Calculated properties

Crystal & Symmetry & Functional & Result \\
\hline
BaAg2TiS4 & I222, no. 23 & r2SCAN with spin–orbit coupling & valence spin splitting 0.00 meV; valence spin splitting coefficient α 0.14 eV Å; conduction spin splitting 0.00 meV; conduction spin splitting coefficient α 0.09 eV Å \\
C16H10Cu3N7S3 & P1, no. 1 & r2SCAN with spin–orbit coupling & valence spin splitting 3 meV; valence spin splitting coefficient α 0.08 eV Å; conduction spin splitting 0.00 meV \\
CsNaIn2I4 & P2/m, no. 10 & r2SCAN with spin–orbit coupling & valence spin splitting 0.00 meV; valence spin splitting coefficient α 0.00 eV Å; conduction spin splitting 0.00 meV; conduction spin splitting coefficient α 0.00 eV Å \\
NaMgInBr6 & P-31c, no. 163 & r2SCAN with spin–orbit coupling & valence spin splitting 0.00 meV; valence spin splitting coefficient α 0.00 eV Å; conduction spin splitting 0.00 meV; conduction spin splitting coefficient α 0.00 eV Å \\
BaMo3O10 & P21/c, no. 14 & r2SCAN with spin–orbit coupling & valence spin splitting 0.00 meV; valence spin splitting coefficient α 0.00 eV Å; conduction spin splitting 0.00 meV; conduction spin splitting coefficient α 0.00 eV Å \\
C18H20N8O2Pd & P-1, no. 2 & r2SCAN with spin–orbit coupling & valence spin splitting 0.00 meV; valence spin splitting coefficient α 0.00 eV Å; conduction spin splitting 0.00 meV; conduction spin splitting coefficient α 0.00 eV Å \\
Ag2GeS3 & Cc, no. 9 & r2SCAN with spin–orbit coupling & valence spin splitting 2 meV; valence spin splitting coefficient α 0.08 eV Å; conduction spin splitting 0.00 meV; conduction spin splitting coefficient α 0.08 eV Å \\
Fr5AgPoO2 & P4/mmm, no. 123 & r2SCAN with spin–orbit coupling & valence spin splitting 0.00 meV; valence spin splitting coefficient α 0.00 eV Å; conduction spin splitting 0.00 meV; conduction spin splitting coefficient α 0.00 eV Å \\
Ba3Pb2ThO9 & P-3m1, no. 164 & r2SCAN with spin–orbit coupling & valence spin splitting 0.00 meV; valence spin splitting coefficient α 0.00 eV Å; conduction spin splitting 0.00 meV; conduction spin splitting coefficient α 0.00 eV Å \\
RaIn2F8 & C2/m, no. 12 & r2SCAN with spin–orbit coupling & valence spin splitting 0.00 meV; valence spin splitting coefficient α 0.00 eV Å; conduction spin splitting 0.00 meV; conduction spin splitting coefficient α 0.00 eV Å \\
Sr2MgMoN4 & Pmmn, no. 59 & r2SCAN with spin–orbit coupling & valence spin splitting 0.00 meV; valence spin splitting coefficient α 0.00 eV Å; conduction spin splitting 0.00 meV; conduction spin splitting coefficient α 0.00 eV Å \\
Cs2Pt & P63/mmc, no. 194 & r2SCAN with spin–orbit coupling & valence spin splitting 0.00 meV; valence spin splitting coefficient α 0.00 eV Å; conduction spin splitting 0.00 meV; conduction spin splitting coefficient α 0.00 eV Å \\